Formula & Case & Functional & Calculated bandgap energy [eV] \\
\hline
MoRu3Si2 & (110) film, about 8 Å thick (on the ordered crystal's own axes) & HSE06 hybrid DFT & 0.0 \\